DFT results

InGa5N6 (P3m1, #156), neutral gallium-site vacancy (site 2 of 5), calculated in a cell of 36 atoms / HSEsol (remark: doubtful) / net spin moment of the cell: 3 μB
WMoSe4 (P-3m1, #164), antimony dopant on a tungsten site, substitution level 1/6 / PBE+D3(BJ) (remark: doubtful) / net spin moment of the cell: 0.119 μB / largest spin moment on one atom: 0.040 μB
BaSi6N8 (Imm2, #44), carbon dopant on a nitrogen site (site 1 of 3), 12.5% C substitution / PBE+D3(BJ) / net spin moment of the cell: 1 μB / largest spin moment on one atom: 0.777 μB
InAlO3 (R3c, #161), lead dopant on an indium site, substitution level 1/8 / DFT (PBEsol) / net spin moment of the cell: 0.924 μB / largest spin moment on one atom: 0.229 μB
Mg2ZnO3 (P-3m1, #164), copper dopant on a zinc site, substitution level 1/9 / r2SCAN meta-GGA / net spin moment of the cell: 1 μB / largest spin moment on one atom: 0.666 μB
B2 CoFe, tin dopant on an iron site, substitution level 1/16 / DFT (PBEsol) / net spin moment of the cell: 67.31 μB / largest spin moment on one atom: 2.719 μB
zinc-blende AlP (F-43m), Se substituting for P, 1 in 16 / DFT (PBE) (remark: doubtful) / net spin moment of the cell: 0.105 μB / largest spin moment on one atom: 0.001 μB
WO3 (P-421m, #113), tantalum dopant on a tungsten site, 25% Ta substitution / DFT (PBE) (remark: doubtful: the moment doesn't fit the electron count, so bands are partly filled on this k-mesh) / net spin moment of the cell: 0.555 μB / largest spin moment on one atom: 0.121 μB